Simulation summary

Ti₄GePN₂ (space group P6̄m2, #187); r²SCAN; phosphorus 3p occupation number per atom 3.7; centroid of the occupied P 3p PDOS (E_F = 0) -3.88 eV; nitrogen 2p occupation number per atom 4.1; centroid of the occupied N 2p PDOS (E_F = 0) -5.62 eV
Rb₂Mn(HPO₄)(H₂PO₄)F₂ (space group P2₁, #4); r2SCAN+U; magnetisation μ_0M 0.21 T
lanthanum magnesium iridium antimonide (La₂MgIr₃Sb₄) (space group P4̄m2, #115); r²SCAN; Mg quadrupolar coupling constant C_Q (absolute value) 2.46 MHz; highest Mg NQR frequency 0.737 MHz
intermetallic Pd₆Cu₅In (space group Cmmm, #65); r²SCAN; free-carrier plasma energy without interband screening 5.45 eV; unscreened plasma energy (minimum over polarisation directions) 5.38 eV; Q_LSP (−ε′/ε″) at 633 nm 0.53; solar absorptance at zero transmittance 36 %; luminous transmittance T_lum for a 10 nm thin film 27 %; spectral width of the indefinite-permittivity range 0.00 eV